Simulation summary

| crystal | symmetry | theory | result |
|---|---|---|---|
| LiBaYS3 | Cmcm | DFT (r2SCAN) | shear elastic modulus 29.2 GPa; Young's modulus 74.0 GPa; Poisson ratio (ν) 0.27; density 3.84 g/cm3; inverse volume compressibility 51.9 GPa; AU 1.2 |
| Sc2Mg2PdPt2Zn | P-4m2 | DFT (r2SCAN) | absolute value of the nuclear quadrupole coupling constant of magnesium 1.10 MHz; highest Mg NQR frequency 0.327 MHz; EFG tensor eigenvalue Vzz for Pd 0.10 ×10²¹ V/m²; EFG asymmetry parameter η at the Pd site 0.00; absolute value of the nuclear quadrupole coupling constant of palladium 1.54 MHz; highest Pd NQR frequency 0.462 MHz |
| tetragonal Sc2HfPd | P4/mmm | DFT (r2SCAN) | Hf spin moment magnitude (with SOC) 0.34 μB |
| orthorhombic chromium tantalate (CrTaO4) | Cmmm | r²SCAN+U | electron density-of-states effective mass 1.2 m₀; effective DOS Nc (T = 300 K) 3.2e+19 cm^-3; gap to the next-higher conduction band in the same spin channel 0.75 eV; hole effective mass mh* 3.0 m₀; hole density-of-states effective mass 3.2 m₀; effective DOS Nv (T = 300 K) 1.5e+20 cm^-3 |
| monoclinic Cs2PbHgO4 | C2 | hybrid DFT (HSE06) | calculated direct band gap 2.76 eV; bandgap calculated with spin–orbit coupling (SOC) 2.60 eV; calculated minimum vertical band gap in the presence of SOC 2.77 eV |
| orthorhombic Zr4NiGa3 | Pmm2 | DFT (r2SCAN) | ⟨ε2^inter⟩ (800–2500 nm) 40 |
| Cu2CdGeSe4 | Pmn21 | DFT (r2SCAN) | elastic constant C11 99.1 GPa; elastic constant C12 50.2 GPa; elastic constant C13 40.2 GPa; elastic constant C22 94.7 GPa; elastic constant C23 37.9 GPa; elastic constant C33 119 GPa |
| TlAgPuCl5 | C2/c | r²SCAN+rVV10 | magnetic moment at the Pu site 4.70 μB |
| rhombohedral SrPb2NpO6 | R3 | r²SCAN+U | VBM offset between the two spin channels 0.03 eV; opposite-spin conduction band edge above the CBM 0.14 eV |
| cubic Fe13Si3 | Pm-3m | DFT (r2SCAN) | magnetization M 1.95 Bohr magnetons per atom |
| trigonal LiMnVF6 | P321 | r²SCAN+U | electron density-of-states effective mass 21 m₀; effective DOS Nc (T = 300 K) 2.4e+21 cm^-3; gap to the next-higher conduction band in the same spin channel 0.00 eV; exchange splitting between the conduction band minima of the two spin channels 1.27 eV; hole density-of-states effective mass 23 m₀; effective DOS Nv (T = 300 K) 2.8e+21 cm^-3 |
| Ba2Zr3S8 | C2/m | r²SCAN+rVV10 | compression modulus 53 GPa |
| triclinic C13H13F3O2 | P-1 | r²SCAN+rVV10 | energy offset between the first and second valence bands 0.02 eV |
| tetragonal CaCu2Al9 | I4_1/amd | DFT (r2SCAN) | Ca 3d projected DOS at the Fermi level (states/eV per Ca atom) 0.34; Cu 3d projected DOS at the Fermi level (states/eV per Cu atom) 0.10; Al 3p projected DOS at the Fermi level (states/eV per Al atom) 0.26 |
| triclinic C12H16AuS8 | P1 | r²SCAN+rVV10 | average Au Bader charge 0.38 e; average C Bader charge -0.13 e; average H Bader charge 0.04 e; average S Bader charge 0.06 e |
| monoclinic Li2Ag2Al | C2/m | DFT (r2SCAN) | V/N 15.7 Å³/atom |